Simulation summary

AlCr2As(100) surface (space group #4), 4.7 Å film by PBE → near-Fermi-level density of states (DOS, window half-width ≈ 0.2 eV) 0.621 states/eV per atom, maximum site-projected spin moment 0.000 μB